Compound, Space group, Case, Functional, Remark, Result
In4SeS3, Pm, -, optB86b-vdW, doubtful: it includes the strain energy of another functional's geometry, energy relative to the composition-weighted average of InS and InSe in their Pnnm forms 4.845 meV/atom
monoclinic Al4GaInAs6, "P2, no. 3", "point defect Sn_As (next to 4 Al), 1 out of 12", GGA-PBEsol, -, theoretical largest spacing between adjacent energy levels near the Fermi level 0.472 eV; theoretical HOMO-LUMO gap 0.000 eV
rhombohedral Ta2CAl (11-20) surface, "R-3m, no. 166", 6.2 Å slab, GGA-PBE, -, workfunction 3.35 eV
monoclinic Pt4GeSi, "C2/m, no. 12", "point defect Pt_Ge⁰, cell size N_atoms = 24", GGA-PBEsol, -, average outward relaxation of the first-neighbor shell around the defect 0.073 Å; largest atomic shift in the host crystal 0.098 Å
BiSbI6, R3, "sheet, 3 layers", r2SCAN+rVV10, -, theoretical band gap 2.42 eV
orthorhombic AuCoGeSi (100) surface, "Pmn2_1, no. 31", 7.1 Å slab, RPBE, -, theoretical band gap 0.00 eV
cubic Li3NaF4, "Pm-3m, no. 221", -, r2SCAN+D4, -, maximum phonon frequency at Γ (simulation cell) 495.3 cm⁻¹; energy relative to the composition-weighted average of LiF and NaF in their Fm-3m forms 74.95 meV/atom
In3Al2P2As3, R3m, "(11-20) surface, 8.3 Å film", GGA-PBEsol, -, E_surf 0.66 J m-2